Computed values

DFT (LDA) run on Ge4 Sc3 in Cmcm, no. 63, neutral Ge monovacancy (next to 3 Ge and 6 Sc), 42-site supercell, μ_Sc at the Sc-rich limit (remark: doubtful: it includes the strain energy of another functional's geometry) finished: formation energy = 0.54 eV
SevenNet-0 (machine-learned potential) run on Mn1 Pt12 Ti3 in P4/mmm, no. 123, neutral Ti monovacancy (site 1 of 2), vs. pure elements, 32 atoms/cell finished: formation energy = 3.32 eV
r²SCAN+SOC run on Sr2SbSnAs in P-1, neutral Sn vacancy, 30-atom cell, from the pure elements (remark: doubtful: it includes the strain energy of another functional's geometry) finished: formation energy = 1.33 eV
DFT-PBEsol run on B3 K1 O6 Zn1 in P-1, no. 2, neutral O monovacancy (site 6 of 6), vs. pure elements, 44 atoms/cell finished: formation energy = 5.99 eV
DFT-HSE06 run on Cs3 H5 Pd1 in P4/mbm, no. 127, neutral H monovacancy (1-fold site), vs. pure elements, 36 atoms/cell (remark: doubtful: it includes the strain energy of another functional's geometry) finished: formation energy = 1.14 eV
DFT-r2SCAN run on C2 Ta1 Zr1 in P3m1, no. 156, neutral Zr monovacancy (site 2 of 3), vs. pure elements, 36 atoms/cell finished: formation energy = 7.55 eV
rVV10 run on HfZrSe2Te2 in P3m1, neutral Te-on-Se antisite (site 2 of 4), 48-atom cell, from the pure elements finished: formation energy = 0.77 eV
DFT-PBEsol run on Ge1 Si8 Sn1 in P1, no. 1, neutral Ge antisite on the Si site (site 6 of 8), vs. pure elements, 30 atoms/cell finished: formation energy = 0.03 eV
DFT (LDA) run on Au3 Ca3 Mg2 in P-31m, no. 162, neutral Ca antisite on the Au site, vs. pure elements, 48 atoms/cell (remark: doubtful: it includes the strain energy of another functional's geometry) finished: formation energy = 1.80 eV
DFT-PBEsol run on ScVO4 (scandium orthovanadate) in P2/c, no. 13, neutral vanadium antisite on the Sc site, vs. pure elements, 48 atoms/cell finished: formation energy = 3.84 eV
DFT-PBEsol run on C6 Nb2 Ta3 V1 in C2/m, no. 12, neutral Nb monovacancy, vs. pure elements, 36 atoms/cell finished: formation energy = 4.58 eV
DFT-r2SCAN run on Fe3 Rh1 Zr2 in P6_3/mmc, no. 194, neutral Zr antisite on the Fe site, vs. pure elements, 36 atoms/cell (remark: doubtful) finished: formation energy = -3.83 eV
r²SCAN+D4 run on Bi2 S3 Sb2 in R-3m, no. 166, neutral Bi antisite on the Sb site, vs. pure elements, 28 atoms/cell finished: formation energy = 0.01 eV
r²SCAN+rVV10 run on Fe8 Nb1 Y3 in Cm, no. 8, neutral Y monovacancy (next to 12 Fe, 3 Nb and 1 Y), vs. pure elements, 36 atoms/cell (remark: doubtful: it includes the strain energy of another functional's geometry) finished: formation energy = 3.47 eV
DFT-r2SCAN run on Co1 Cu4 Ni3 in P-4m2, no. 115, neutral Ni monovacancy (next to 2 Co, 8 Cu and 2 Ni), vs. pure elements, 32 atoms/cell finished: formation energy = 1.18 eV
DFT-HSE06 run on Ga3 In4 Sb7 in R3, no. 146, neutral Sb self-interstitial, vs. pure elements, 28 atoms/cell (remark: doubtful: it includes the strain energy of another functional's geometry) finished: formation energy = 3.65 eV
PET-OMat-S+D3(BJ) (machine-learned potential) run on Ga1 In1 P1 Sb1 in Cm, no. 8, neutral In monovacancy (next to 1 P and 3 Sb), vs. pure elements, 36 atoms/cell finished: formation energy = 1.52 eV
DFT-PBEsol run on As7 Ga1 In7 Sb1 in Cm, no. 8, neutral Ga self-interstitial, vs. pure elements, 32 atoms/cell finished: formation energy = 1.67 eV
DFT (LDA) run on F6 Na1 Rb2 Ru1 in Fm-3m, no. 225, neutral F monovacancy, vs. pure elements, 30 atoms/cell (remark: doubtful: it includes the strain energy of another functional's geometry) finished: formation energy = 5.62 eV
vdW-DF2 run on Mg1 O6 Zn5 in P-4m2, no. 115, neutral Mg monovacancy, vs. pure elements, 48 atoms/cell (remark: doubtful: it includes the strain energy of another functional's geometry) finished: formation energy = 8.44 eV
DFT-r2SCAN run on Pb8 Se3 Te5 in Pmm2, no. 25, neutral Pb monovacancy (site 1 of 6), vs. pure elements, 32 atoms/cell finished: formation energy = 2.26 eV
DFT-r2SCAN run on In5P3AsSb in Cm, neutral P vacancy (site 3 of 3), 30-atom cell, from the pure elements finished: formation energy = 2.85 eV
DFT-r2SCAN run on As2 In4 N1 P1 in P-42m, no. 111, neutral In monovacancy, vs. pure elements, 32 atoms/cell finished: formation energy = 3.53 eV
PET-MAD-S 1.6 (machine-learned potential) run on Sn3 Sr2 Zn5 in P4mm, no. 99, neutral Sr monovacancy (next to 4 Sn and 12 Zn), vs. pure elements, 30 atoms/cell finished: formation energy = 3.24 eV
DFT (LDA) run on Ge4 Si5 Sn1 in Cm, no. 8, neutral Ge self-interstitial, vs. pure elements, 30 atoms/cell (remark: doubtful: it includes the strain energy of another functional's geometry) finished: formation energy = 2.96 eV
DFT (LDA) run on B2 ScIr in Pm-3m, no. 221, neutral Sc antisite on the Ir site, 32-site supercell, μ_Ir at the Ir-rich limit (remark: doubtful: it includes the strain energy of another functional's geometry) finished: formation energy = 3.96 eV
DFT-HSE06 run on Ge1 Na1 P1 in P3m1, no. 156, neutral interstitial Kr, vs. pure elements, 72 atoms/cell (remark: doubtful: it includes the strain energy of another functional's geometry) finished: formation energy = 2.91 eV
DFT (LDA) run on Al1 Pd1 Sr2 in R3m, no. 160, neutral Al antisite on the Pd site, vs. pure elements, 28 atoms/cell (remark: doubtful: it includes the strain energy of another functional's geometry) finished: formation energy = 1.05 eV
PET-OMat-S (machine-learned potential) run on Ca2 Ge4 Pt3 Zr1 in P-4m2, no. 115, neutral Pt monovacancy (5-fold site), vs. pure elements, 30 atoms/cell finished: formation energy = 1.75 eV
PBEsol+D3 run on Sr2Zn2Sb2O in P63/mmc, neutral Sr interstitial, 42-atom cell, from the pure elements (remark: doubtful: it includes the strain energy of another functional's geometry) finished: formation energy = 1.03 eV
SevenNet-l3i5 (machine-learned potential) run on CsSrF3 (cesium strontium trifluoride) in P4/mbm, no. 127, neutral Cs self-interstitial, vs. pure elements, 30 atoms/cell finished: formation energy = 0.98 eV
DFT-PBEsol run on Ir1 Mg3 Y4 in P4/mmm, no. 123, neutral Ir monovacancy, vs. pure elements, 32 atoms/cell finished: formation energy = 1.86 eV